Simulation summary

| formula | symmetry | system | theory | remark | result |
|---|---|---|---|---|---|
| a-InGaZnO4 model prepared by cooling at 3 K/ps | - | O atom (neighbours Ga at 1.87 Å (which has 4 O), Ga at 1.88 Å (4 O), In at 2.21 Å (5 O)), undefected host, quenched structure no. 6 | r²SCAN ΔSCF | not checked against measurements; a learned potential made the glass | oxygen 1s core-level binding energy minus its mean value in the film without defects 0.10 eV |
| amorphous multicomponent oxide with In, Ga and Zn cations in a mole ratio of 1:3:6 | - | O atom (bonded to 1 In and 2 Zn at 1.90 to 2.11 Å), undefected host, quenched structure no. 8 | DFT-r2SCAN | such values missed their lab check; a learned potential made the glass | ¹⁷O quadrupolar coupling constant C_Q 5.17 MHz; EFG asymmetry parameter η 0.47 |
| freestanding Hf0.5Zr0.5O2 membrane with (001) faces and 6 cation layers, derived from the polar oIII polymorph (Pca2_1) | - | c polar axis, Hf and Zr ordered in alternate planes, 1×2 lateral cell, 2 pairs of OH⁻ (positive face) and H⁺ (negative face), 2 Lu at Hf sites plus 1 O vacancy per 53 Å² cell, dopants in the innermost layers | r²SCAN+rVV10 | not checked against measurements; includes a rearrangement of a face; sensitive to the arrangement of H; its sign can depend on which middle layer the dopants took | change in the vacuum level difference across the slab relative to the undoped slab (positively polarised face minus negatively polarised face) -1.21 eV |
| bare Ir(111) surface | - | loss peak (mostly the antisymmetric C-H stretch of CH3 bonded to Si) in the infrared difference spectrum (after less before, reacting groups only, field normal to the surface, 20 cm-1 line width) of the step SiMe3* → SiMe2* + Me* (earlier: SiMe3(NMe2) dissociates at its bond to NMe2), 1.0 nm² supercell | r²SCAN+rVV10 | not checked against measurements; the product may have lower forms | magnitude of the negative IR difference peak per cell, as the intensity of one line of equal height 11 km/mol |
| encounter complex for gas-phase conversion of Ir(CH2CHCH2)(CO)3 and Zn(C2H5)2 into Ir(C2H5)(CO)3 and Zn(CH2CHCH2)(C2H5) by ligand exchange | - | spin-zero state | ωB97X-D3(BJ) | - | length of the Ir–C bond that is cleaved in the reaction 2.15 Å; Mayer bond order (MBO) of the Ir–C bond cleaved during the reaction 1.83; length of the Zn–C bond that is cleaved in the reaction 1.98 Å; Mayer bond order (MBO) of the Zn–C bond cleaved during the reaction 1.01; Ir-C bond distance (bond that forms during the reaction) 4.00 Å; iridium-carbon bond order from Mayer analysis for the bond that the reaction forms 0.00 |
| Al(N(CH3)2)3 adsorbed on Al-terminated RuAl(100) precovered with 14.9 Al per nm² | - | 1.61 nm² cell | rev-vdW-DF2 | the surface itself rearranges; the layer is metastable | minimum Al(ads)-Al(surf) bond distance 2.58 Å; d_min(N–Al), adsorbate N to surface Al 1.99 Å; maximum Al–N bond distance in the adsorbate 1.98 Å; maximum C–N bond distance in the adsorbate 1.49 Å |
| Mg substituting for Al at the Σ5 (310)[001] symmetric tilt grain boundary in CsCl-type IrAl | - | one solute atom per 0.85 nm² | DFT-r2SCAN | not checked against measurements | Rice-Wang change in cleavage work per impurity atom (negative when embrittling), impurity at its minimum-energy site on either cleaved surface 0.08 eV; solute-induced change in work of separation, with the solute at its most stable site on either fracture surface 0.02 J/m2; FS segregation energy of the solute from a substitutional site in bulk IrAl, minimum-energy site on either fracture surface (negative = bound) 0.12 eV |
| amorphous multicomponent oxide with In, Ga and Zn cations in a mole ratio of 1:3:2 | - | Ga atom (bonded to 4 O; 3.47 Å from the defect) at interstitial H (charge +1; as a hydroxyl; nearest metals Zn at 2.5 Å, Zn at 2.5 Å, In at 2.6 Å, In at 2.7 Å and In at 2.8 Å) | HSE06 on r²SCAN geometries | such values missed their lab check; a learned potential made the glass | ⁷¹Ga quadrupolar coupling constant C_Q 11.5 MHz |
| pristine Rh(111) | - | Zn atom (bonded to 3 Rh of the surface) of the adsorbed product of the step ZnEt* → Zn* + Et* (earlier: ZnEt2 dissociates at its bond to Et), adsorbed at an areal density of 1.01/nm² | RPBE ΔSCF on r²SCAN+rVV10 geometries | its lab check passed, but had no case like this; its calibration, in a metal, may not carry over; the product may have lower forms | Zn 2p3/2 BE (vs. EF, one-point calibration to experiment) 1021.05 eV |
| NbAs (niobium arsenide) | I41md, no. 109 | free-standing 1.65 nm diameter [100] nanowire, 42 atoms/cell, cell formula Nb21As21 | DFT-r2SCAN | partly reconstructed from the ideal cut; magnetic here, unlike the bulk, perhaps spuriously; its moments gain little, and may vanish with more k-points | Fermi-level DOS per atom 0.436 states/(eV atom) |
| reaction Cu(C2H4)* → Cu* + C2H4* on Al/Cu-terminated η2-CuAl(001) (axes b < c < a) | - | - | optB88-vdW//rev-vdW-DF2 | this method puts whole depositions too far uphill | ΔE_rxn (species adsorbed separately) -0.31 eV |
| a 2-atom Ni cluster on bare RuO2(110) | - | unreacted with the surface | r²SCAN+rVV10 | this method missed its lab check; rests on an intact structure that is metastable against reacting with the surface; the slab's magnetism may be an artefact | total energy difference, heaped or upright configuration minus flat-lying configuration 2.29 eV |